Simulation summary

formula & symmetry & theory & remark & formation energy [eV/atom] \\
\hline
Ba$_3$GaO$_4$F & I4/mcm & SevenNet-l3i5 (machine-learned potential) & - & -2.7 \\
Ti$_2$VS$_3$Se$_3$ & Cm & r²SCAN+D3(BJ) & doubtful: it includes the strain energy of another functional's geometry & -1.2 \\
GeTi$_4$C$_4$Sn & I$\bar{4}$ & MACE-MPA-0 (machine-learned potential) & - & 0.2 \\
SnCd$_3$STe$_3$ & P3m1 & SevenNet-l3i5 (machine-learned potential) & - & -0.4 \\
WMo2SiN2 & P4mm & PBEsol & - & -0.3 \\
Mg$_3$Pt$_2$Cd$_2$ & R$\bar{3}$m & optPBE-vdW & - & -0.5 \\
Ag$_9$Zn & Pmmm & r²SCAN+SOC & - & 0.0 \\
MgAl$_2$Se$_4$ & Aem2 & PBEsol & - & -0.9 \\
Ga$_6$Se$_5$S & P3m1 & r²SCAN+D3(BJ) & - & -0.7 \\
Y$_2$CoNi$_4$Si$_3$ & P$\bar{4}$m2 & r2SCAN & - & -0.7 \\
MgFeC$_2$O$_6$ & R$\bar{3}$ & PBEsol & - & -1.7 \\
Zr3VIn2C2 & P3m1 & PBEsol & - & -0.6 \\
CsKNa$_2$Cd$_4$P$_4$ & I4mm & N12 & - & -0.2 \\
Ba$_2$CdSb$_2$ & Cmc2$_1$ & HSE06 & - & -1.0 \\
ScAl$_3$C$_3$ & P6$_3$/mmc & PBEsol & - & -0.4 \\
La4Zn2In & R-3m & PBEsol & - & -0.2 \\